Calculated properties

| Crystal | Case | Method | Remark | Result |
|---|---|---|---|---|
| oxygen vacancy in amorphous In–Ga–Zn–O (In:Ga:Zn = 10:1:1) | 177-atom sample no. 3 | HSE06 (relaxed in HSE06) | a learned potential made the glass; not checked against measurements; the RPA puts such levels lower in energy; corrected for the glass's own relaxation | transition level below conduction band (+2/0, between each charge's most stable site) -0.69 eV |
| Cl dopant at the O site of amorphous In-Ga-O with cation ratio In:Ga = 3:1 | mean over sites | HSE06 (relaxed in HSE06) | a learned potential made the glass; not checked against measurements; some sites trap no further electrons; some of its traps are shallow in r2SCAN, and may ionise in a larger cell | transition level below conduction band (+1/-1) -0.78 eV |
| H_i in a-Ga-Zn-O (Ga:Zn = 1:5) | mean over sites | HISS | a learned potential made the glass; not checked against measurements | transition level below conduction band (+1/-1, counting only the hydride at -1) -0.17 eV |
| Cl_O in amorphous In-Ga-Zn-O (In:Ga:Zn = 2:2:1) | at an O site originally bonded to In at 2.21 Å, In at 2.23 Å, In at 2.29 Å, In at 2.44 Å | HSE06 (relaxed in HSE06) | a learned potential made the glass; not checked against measurements; one site in one model | transition level below conduction band (+1/-1) -0.58 eV |
| an O vacancy holding one H in amorphous In-Ga-Zn oxide (In:Ga:Zn = 2:1:2) | mean over sites | HISS | a learned potential made the glass; not checked against measurements; leaves out sites that trap nothing, so probably too deep for the whole film; some of its traps are shallow in r2SCAN, and may ionise in a larger cell | transition level below conduction band (+1/-1) -0.54 eV; transition level below conduction band (+1/-1, after any downhill hop at each charge) -0.67 eV |
| oxygen vacancy (V_O) in amorphous indium zinc oxide with In:Zn = 2:1 | 168-atom sample no. 7 | HSE06 (relaxed in HSE06) | a learned potential made the glass; not checked against measurements; the RPA puts such levels lower in energy | transition level below conduction band (+2/0, between each charge's most stable site) -0.45 eV |
| interstitial oxygen in amorphous indium gallium zinc oxide (In:Ga:Zn = 1:3:2) | at a site where it rests at charge 0 as a peroxide ion, with O bonded to Zn at 1.98 Å, Zn at 2.07 Å, and O bonded to Ga at 1.85 Å, Ga at 2.13 Å | HSE06 (relaxed in HSE06) | a learned potential made the glass; not checked against measurements, and a related check on crystals missed; the RPA puts such levels lower in energy; one site in one model; includes a lasting rearrangement of the glass | transition level below conduction band (0/-2) 1.18 eV |
| O_i in a-Ga-Zn-O (Ga:Zn = 1:2) | at a site where it rests at charge 0 as a peroxide ion, with O bonded to Ga at 1.89 Å, Zn at 1.98 Å, and O bonded to Zn at 1.96 Å, Zn at 1.98 Å | HSE06 hybrid DFT | a learned potential made the glass; not checked against measurements, and a related check on crystals missed; the RPA puts such levels lower in energy; one site in one model | transition level below conduction band (0/-2) 1.33 eV |
| O_i in a melt-quenched a-InGaZnO4 model, dT/dt = -3 K/ps during the quench | at a site where it rests at charge 0 as a peroxide ion, with O bonded to Ga at 1.89 Å, Zn at 2.01 Å, Ga at 2.27 Å, and O bonded to Ga at 1.96 Å, Zn at 2.26 Å | HISS | a learned potential made the glass; not checked against measurements, and a related check on crystals missed; one site in one model | transition level below conduction band (0/-2) 1.53 eV; transition level above valence band (0/-2) 1.96 eV |
| O vacancy occupied by a single H atom in amorphous In-Ga-Zn-O (In:Ga:Zn = 1:4:1) | mean over 6 sites with 1 In + 2 Ga around the site | HSE06 hybrid DFT | a learned potential made the glass; not checked against measurements; the RPA puts such levels lower in energy; some of its traps are shallow in r2SCAN, and may ionise in a larger cell | transition level below conduction band (+1/-1) -0.59 eV; transition level below conduction band (+1/-1, after any downhill hop at each charge) -0.65 eV |
| interstitial hydrogen in amorphous indium gallium zinc oxide (In:Ga:Zn = 3:2:1) | 174-atom sample no. 1 | DD-PBE0 | a learned potential made the glass; not checked against measurements | transition level below conduction band (+1/-1, between each charge's most stable site, counting only the hydride at -1) -0.51 eV; transition level below conduction band (+1/-1, between each charge's most stable site) -0.15 eV |
| O_i in a-Ga-Zn-O (Ga:Zn = 5:1) | at a site where it rests at charge 0 as a peroxide ion, with O bonded to Ga at 1.93 Å, Ga at 1.95 Å, and O bonded to Ga at 2.02 Å, Ga at 2.04 Å | HSE06 (relaxed in HSE06) | a learned potential made the glass; not checked against measurements, and a related check on crystals missed; one site in one model; includes a lasting rearrangement of the glass | transition level below conduction band (0/-1) 1.49 eV; transition level below conduction band (-1/-2) 2.06 eV; transition level above valence band (0/-2) 1.59 eV; transition level above valence band (0/-1) 1.88 eV; transition level above valence band (-1/-2) 1.31 eV |
| N on O's site in amorphous In-Ga-Zn oxide (In:Ga:Zn = 5:1:6) | at an O site originally bonded to Zn at 1.91 Å, Zn at 1.93 Å, Zn at 1.94 Å, Zn at 1.98 Å | HSE06 hybrid DFT | a learned potential made the glass; not checked against measurements, and a related check on crystals missed; a single hole may be bound too weakly; one site in one model | transition level below conduction band (+1/0) 1.14 eV; transition level below conduction band (0/-1) 0.82 eV; transition level above valence band (+1/0) 1.02 eV; transition level above valence band (0/-1) 1.34 eV |
| interstitial oxygen in amorphous indium gallium zinc oxide (In:Ga:Zn = 5:1:3) | at a site where it rests at charge 0 as a peroxide ion, with O bonded to In at 2.15 Å, In at 2.15 Å, Ga at 2.33 Å, and O bonded to Ga at 1.91 Å, In at 2.51 Å | HSE06 (relaxed in HSE06) | a learned potential made the glass; not checked against measurements, and a related check on crystals missed; the RPA puts such levels lower in energy; one site in one model | transition level below conduction band (0/-2) 0.72 eV |
| N on O's site in amorphous In-Ga-Zn oxide (In:Ga:Zn = 1:1:2) | at an O site originally bonded to Zn at 1.97 Å, Zn at 2.07 Å, In at 2.13 Å, In at 2.29 Å | r2SCAN meta-GGA | a learned potential made the glass; not checked against measurements, and a related check on crystals missed; a single hole may be bound too weakly; one site in one model | transition level below conduction band (+1/0) 1.24 eV; transition level below conduction band (0/-1) 0.62 eV; transition level above valence band (+1/0) 0.08 eV; transition level above valence band (0/-1) 0.70 eV |
| bismuth on the boron site in freestanding monolayer h-BN | - | r2SCAN+rVV10 | the conduction band edge is a weakly bound state; such values missed their lab check | transition level below conduction band (0/-1) 0.51 eV |